Q: What does TASK on r2SCAN geometries give for Si₃Ge:Bi (P-4m2, [Bi] = 1.9×10²⁰ cm⁻³, 0.521% of Si sites) (ordered alloy host, neutral periodic dopants, site surrounded by 2 Si and 2 Ge, undoped r2SCAN lattice kept, Wyckoff site symmetry mm2, no SOC) (remark: the same calculation in HSE06 missed its lab check; another form is close in energy, and other methods may prefer it)?
A: The optical effective mass along c (undoped host with as many electrons in rigid bands) is 0.290 m_e and the optical effective mass perpendicular to c (undoped host with as many electrons in rigid bands) is 0.611 m_e.

Task: estimate the r2SCAN meta-GGA result for Si₃Ge:Ga (P-4m2, [Ga] = 1.9×10²⁰ cm⁻³, 1.56% of Ge sites) (chemically ordered alloy, periodic neutral impurities, r2SCAN lattice of the undoped host, spin-orbit coupling neglected) (remark: the same calculation in HSE06 missed its lab check).
Answer: optical effective mass along c (undoped host with as many holes in rigid bands) 0.312 m_e and optical effective mass perpendicular to c (undoped host with as many holes in rigid bands) 0.317 m_e